First-principles data

1. solid C8H12GeO8 (SMILES CC(=O)[O][Ge]([O]C(C)=O)([O]C(C)=O)[O]C(C)=O), molecular crystal, P-421c symmetry, primitive-cell Z = 2, hypothetical structure with the Si analogue as template: r²SCAN-D4//rev-vdW-DF2 (remark: the same calculation in rev-vdW-DF2 missed its lab check on differences between like compounds; melting and decomposition are ignored) common logarithm of the equilibrium vapor pressure in Pa at 25 °C -2.4, common logarithm of the equilibrium vapor pressure in Pa at 100 °C 1.3, common logarithm of the equilibrium vapor pressure in Pa at 150 °C 3.0, common logarithm of the equilibrium vapor pressure in Pa at 200 °C 4.3, sublimation temperature at 1 Torr vapor pressure 397 K
2. solid-state Mo(C5H5)(CO)3H, crystal of discrete molecules packed in P21/c, 4 f.u. in the primitive cell: r²SCAN+rVV10//rev-vdW-DF2 (remark: the same calculation in rev-vdW-DF2 missed its lab check on differences between like compounds; melting and decomposition are ignored) common logarithm of the equilibrium vapor pressure in Pa at 0 °C -1.1, common logarithm of the equilibrium vapor pressure in Pa at 25 °C 0.3, common logarithm of the equilibrium vapor pressure in Pa at 50 °C 1.5, common logarithm of the equilibrium vapor pressure in Pa at 100 °C 3.3, sublimation temperature at 1 Torr vapor pressure 339 K
3. solid Ga(iPr-amd)3, molecular crystal, space group R3, 1 formula unit per primitive cell, hypothetical packing copied from the In analogue, an ordered model of a disordered crystal: r²SCAN+rVV10//rev-vdW-DF2 (remark: the same calculation in rev-vdW-DF2 missed its lab check on differences between like compounds; melting and decomposition are ignored) common logarithm of the equilibrium vapor pressure in Pa at 25 °C -7.1, common logarithm of the equilibrium vapor pressure in Pa at 125 °C -0.7, common logarithm of the equilibrium vapor pressure in Pa at 175 °C 1.5, common logarithm of the equilibrium vapor pressure in Pa at 225 °C 3.2, sublimation temperature at 1 Torr vapor pressure 466 K
4. solid Hf(C5H4SiMe3)(C7H7) (C5H4SiMe3 has SMILES C[Si](C)(C)c1cc[cH-]c1, C7H7 has SMILES C1=CC=C[CH-]C=C1), molecular crystal, P21/c symmetry, primitive-cell Z = 4, hypothetical structure with the Zr analogue as template: r²SCAN-D4//rev-vdW-DF2 (remark: the same calculation in rev-vdW-DF2 missed its lab check on differences between like compounds; melting and decomposition are ignored; this method overstates metal-organics' vapor pressures, on average over tenfold) common logarithm of the equilibrium vapor pressure in Pa at 25 °C -0.4, common logarithm of the equilibrium vapor pressure in Pa at 75 °C 2.1, common logarithm of the equilibrium vapor pressure in Pa at 125 °C 3.9, common logarithm of the equilibrium vapor pressure in Pa at 175 °C 5.3, sublimation temperature at 1 Torr vapor pressure 349 K
5. solid Si2H6S (SMILES [SiH3]S[SiH3]), molecular crystal, space group Pbcn, 8 formula units per primitive cell: r²SCAN-D4//rev-vdW-DF2 (remark: the same calculation in rev-vdW-DF2 missed its lab check on differences between like compounds; melting and decomposition are ignored) common logarithm of the equilibrium vapor pressure in Pa at -100 °C 1.2, common logarithm of the equilibrium vapor pressure in Pa at -50 °C 4.2, common logarithm of the equilibrium vapor pressure in Pa at 0 °C 6.1, common logarithm of the equilibrium vapor pressure in Pa at 25 °C 6.8, sublimation temperature at 1 Torr vapor pressure 185 K
6. solid W(C4H6)(CO)4 (C4H6 has SMILES C=CC=C), molecular crystal, P-1 symmetry, primitive-cell Z = 2, hypothetical structure with the Cr analogue as template: PBE0-D4//rev-vdW-DF2 (remark: the same calculation in rev-vdW-DF2 missed its lab check on differences between like compounds; melting and decomposition are ignored; this method overstates metal-organics' vapor pressures, on average over tenfold) common logarithm of the equilibrium vapor pressure in Pa at 0 °C 0.9, common logarithm of the equilibrium vapor pressure in Pa at 25 °C 2.1, common logarithm of the equilibrium vapor pressure in Pa at 50 °C 3.2, common logarithm of the equilibrium vapor pressure in Pa at 100 °C 4.8, sublimation temperature at 1 Torr vapor pressure 298 K
7. solid Ti(C7H9N)Br4 (C7H9N has SMILES Cc1cccc(C)n1), molecular crystal, space group C2, 2 formula units per primitive cell: rev-vdW-DF2 (remark: this method missed its lab check on differences between like compounds; melting and decomposition are ignored; this method overstates metal-organics' vapor pressures, on average over tenfold; this functional's sublimation energies depend on the pseudopotentials) common logarithm of the equilibrium vapor pressure in Pa at 25 °C -4.3, common logarithm of the equilibrium vapor pressure in Pa at 125 °C 0.8, common logarithm of the equilibrium vapor pressure in Pa at 175 °C 2.5, common logarithm of the equilibrium vapor pressure in Pa at 225 °C 3.8, sublimation temperature at 1 Torr vapor pressure 437 K
8. solid Al(C3H9As)Br3 (C3H9As has SMILES C[As](C)C), molecular crystal, P21/m symmetry, primitive-cell Z = 2, hypothetical structure with the Ga analogue as template: r²SCAN-D4//rev-vdW-DF2 (remark: the same calculation in rev-vdW-DF2 missed its lab check on differences between like compounds; melting and decomposition are ignored; this method overstates metal-organics' vapor pressures, on average over tenfold) common logarithm of the equilibrium vapor pressure in Pa at 25 °C -0.2, common logarithm of the equilibrium vapor pressure in Pa at 75 °C 2.1, common logarithm of the equilibrium vapor pressure in Pa at 125 °C 3.8, common logarithm of the equilibrium vapor pressure in Pa at 175 °C 5.1, sublimation temperature at 1 Torr vapor pressure 349 K
9. solid-state Fe(C5H5)2, crystal of discrete molecules packed in P21/c, 2 f.u. in the primitive cell: PBE0-D4//rev-vdW-DF2 (remark: the same calculation in rev-vdW-DF2 missed its lab check on differences between like compounds; melting and decomposition are ignored; this method overstates metal-organics' vapor pressures, on average over tenfold) common logarithm of the equilibrium vapor pressure in Pa at 0 °C 1.4, common logarithm of the equilibrium vapor pressure in Pa at 25 °C 2.4, common logarithm of the equilibrium vapor pressure in Pa at 50 °C 3.3, common logarithm of the equilibrium vapor pressure in Pa at 100 °C 4.7, sublimation temperature at 1 Torr vapor pressure 291 K
10. solid Co(C5H5)2, molecular crystal, space group P21/c, 2 formula units per primitive cell, hypothetical packing copied from the Fe analogue: r²SCAN+rVV10//rev-vdW-DF2 (remark: the same calculation in rev-vdW-DF2 missed its lab check on differences between like compounds; melting and decomposition are ignored; the crystal's vibrations may need more k-points) common logarithm of the equilibrium vapor pressure in Pa at 0 °C -1.1, common logarithm of the equilibrium vapor pressure in Pa at 25 °C 0.2, common logarithm of the equilibrium vapor pressure in Pa at 50 °C 1.3, common logarithm of the equilibrium vapor pressure in Pa at 100 °C 3.1, sublimation temperature at 1 Torr vapor pressure 344 K
11. solid Si2I6, molecular crystal, space group R-3, 1 formula unit per primitive cell: r²SCAN+rVV10//rev-vdW-DF2 (remark: the same calculation in rev-vdW-DF2 missed its lab check on differences between like compounds; melting and decomposition are ignored) common logarithm of the equilibrium vapor pressure in Pa at 25 °C -2.5, common logarithm of the equilibrium vapor pressure in Pa at 125 °C 2.0, common logarithm of the equilibrium vapor pressure in Pa at 175 °C 3.4, common logarithm of the equilibrium vapor pressure in Pa at 225 °C 4.5, sublimation temperature at 1 Torr vapor pressure 403 K
12. solid Pd(C8H8NO)2 (C8H8NO has SMILES CC([O-])=Cc1ccccn1), crystal of discrete molecules packed in P21/c, 2 f.u. in the primitive cell: PBE0-D4//rev-vdW-DF2 (remark: the same calculation in rev-vdW-DF2 missed its lab check on differences between like compounds; melting and decomposition are ignored; this method overstates metal-organics' vapor pressures, on average over tenfold) common logarithm of the equilibrium vapor pressure in Pa at 25 °C -6.5, common logarithm of the equilibrium vapor pressure in Pa at 150 °C 0.7, common logarithm of the equilibrium vapor pressure in Pa at 200 °C 2.5, common logarithm of the equilibrium vapor pressure in Pa at 250 °C 4.0, sublimation temperature at 1 Torr vapor pressure 461 K